{"compound": "Hf2TaN", "space_group": "Cmmm, No. 65", "method": "PBEsol", "V/N [A^3/atom]": 15.9}
{"compound": "Ga3AlP2As2", "space_group": "R3m, No. 160", "method": "SG4", "formation energy [eV per atom]": -0.34}
{"compound": "ZnHgTeSe", "space_group": "Cm, No. 8", "method": "r²SCAN", "formation energy [eV per atom]": -0.44}
{"compound": "LaHCl2", "space_group": "P6_3/mmc, No. 194", "method": "r²SCAN+D3(BJ)", "V/N [A^3/atom]": 22.7}
{"compound": "SrMgAu2Sn", "space_group": "I-4m2, No. 119", "method": "WC", "density of states within about 0.2 eV of the Fermi energy [states/eV per atom]": 0.533}
{"compound": "Ba3OTe2", "space_group": "P-3m1", "method": "WC", "hole eff. mass (directional harmonic avg.) [m₀]": 0.435}
{"compound": "CaAgSn3", "space_group": "I4mm, No. 107", "system": "lattice parameters set to BaAgSn3 values", "method": "PBEsol", "density of states within about 0.2 eV of the Fermi energy [states/eV per atom]": 0.366}
{"compound": "Mg3Ag2In", "space_group": "P4/mmm, No. 123", "method": "MACE-MPA-0 (machine-learned potential)", "elastic constant C44 [GPa]": 29.34, "Poisson's ratio (Hill)": 0.326, "aggregate compressional wave velocity VP [km/s]": 3.628, "aggregate shear-wave velocity VS [km/s]": 1.843, "Debye temperature (elastic) [K]": 226.4}
{"compound": "Hf4Ta2Nb2SiGe3", "space_group": "C2", "method": "OFR2", "density of states within about 0.4 eV of the Fermi energy [states/eV per atom]": 0.482}
{"compound": "NiSi2", "space_group": "Fm-3m", "system": "+3.6% biaxial strain in the (111) plane, other dimensions held", "method": "HSE06", "remark": "without LO-TO splitting", "highest-frequency Γ mode without LO–TO splitting [cm⁻¹]": 310}
{"compound": "Rb2RuClBr5", "space_group": "I4mm, No. 107", "system": "lattice parameters set to Cs2RuClBr5 values", "method": "r²SCAN", "lowest ω_opt(Γ) (< 0 if imaginary) [cm⁻¹]": -51.53}
{"compound": "Li2ZnSnS2Se2", "space_group": "C2, No. 5", "method": "PBEsol", "formation energy [eV per atom]": -0.84}
{"compound": "ordered MgS0.5Te0.5", "space_group": "I-42d, No. 122", "system": "at p = 3 GPa", "method": "vdW-DF-C09", "theoretical energy band gap [eV]": 2.77}
{"compound": "2H-WS2", "system": "strained +4.5% in shear between [0001] and [1-100]", "method": "MN12-SX", "theoretical minimum direct energy gap [eV]": 2.382, "lab value": "unstrained WS2 (P63/mmc): smallest direct gap 1.98 eV (300 K, A exciton transition energy, exciton binding not added)"}
{"compound": "Cu2AgAl3O6", "space_group": "C2/m", "method": "r²SCAN0", "theoretical energy band gap [eV]": 4.26}
{"compound": "V2SiMoC4", "space_group": "P3m1, No. 156", "method": "PBEsol", "formation energy [eV per atom]": 0.19}
{"compound": "Y3AlGeO8", "space_group": "Cm, No. 8", "method": "PBEsol", "remark": "doubtful", "hole eff. mass (directional harmonic avg.) [m₀]": 2.377}
{"compound": "TlHSe", "space_group": "Pm, No. 6", "method": "rev-vdW-DF2", "B0 [GPa]": 18}
{"compound": "BaTiN2", "space_group": "P4/nmm, No. 129", "method": "HSE06", "theoretical energy band gap [eV]": 1.79}
{"compound": "Ba4PbTe5", "space_group": "I4/mmm", "method": "rSCAN", "remark": "doubtful: it includes the strain energy of another functional's geometry", "formation energy [eV per atom]": -1.75}
{"compound": "Hf6NiGa2", "space_group": "P-62m, No. 189", "method": "r²SCAN", "remark": "without LO-TO splitting", "highest-frequency Γ mode without LO–TO splitting [cm⁻¹]": 222}
{"compound": "Ge2N2O", "space_group": "Cmc2_1, No. 36", "method": "r²SCAN", "Debye temperature (elastic) [K]": 518.5}
{"compound": "Ba2AuSb", "space_group": "Fm-3m", "method": "HSE06", "theoretical minimum direct energy gap [eV]": 1.352}
{"compound": "AgNiCu2", "space_group": "Pmm2, No. 25", "method": "r²SCAN", "theoretical energy band gap [eV]": 0.00}